Q: What does r2SCAN give for model 682703 of the silicon (001) surface with an extra 1 C, 2 Si and 2 H?
A: The energy from the start is -3.76 eV.